Q: What does r2SCAN+rVV10 give for the neutral $\mathrm{Li_{i}}$ defect in monoclinic In$_{2}$GaBP$_{4}$ in Pm (32-atom cell) (remark: doubtful: the moment doesn't fit the electron count, so bands are partly filled on this k-mesh)?
A: The net spin moment of the cell is 0.843 μB and the largest spin moment on one atom is 0.244 μB.

Q: What does HSE06 give for the $\mathrm{Ge_{Ga}}$ defect (site 1 of 2) in rhombohedral Sc$_{3}$GaO$_{6}$ in R$\bar{3}$ (1 in 4) (remark: doubtful)?
A: The net spin moment of the cell is 0.000 μB and the largest spin moment on one atom is 0.000 μB.

Task: estimate the PBEsol result for the neutral $\mathrm{Ni_{Ca}}$ defect in hexagonal CaNi$_{2}$ in P6$_{3}$/mmc (36-atom cell) (remark: doubtful).
Answer: net spin moment of the cell 0.956 μB

Task: estimate the GAM result for the neutral $\mathrm{V_{Ti}}$ defect in rhombohedral manganese hexafluorotitanate (MnTiF$_{6}$) in R$\bar{3}$ (32-atom cell).
Answer: net spin moment of the cell 16 μB and largest spin moment on one atom 4.341 μB

Q: What does PBEsol give for the $\mathrm{Fe_{Zr}}$ defect in cubic zirconium vanadate (ZrV$_{2}$O$_{7}$) in Pa$\bar{3}$ (1 in 4)?
A: The net spin moment of the cell is 2 μB and the largest spin moment on one atom is 1.486 μB.

Q: What does PBE0 give for the neutral $\mathrm{V_{Al}}$ defect in trigonal GaAlP$_{2}$ in P3m1 (36-atom cell)?
A: The net spin moment of the cell is 3 μB and the largest spin moment on one atom is 0.299 μB.

Task: estimate the LDA result for the $\mathrm{Re_{Sr}}$ defect in tetragonal SrCuO$_{2}$ (1 in 8) (remark: doubtful).
Answer: net spin moment of the cell 2.037 μB

Q: What does r²SCAN give for the neutral $\mathrm{V_{Sn}}$ defect in rhombohedral Cd$_{3}$Sn$_{3}$WO$_{12}$ in R3 (38-atom cell)?
A: The net spin moment of the cell is 4 μB and the largest spin moment on one atom is 0.733 μB.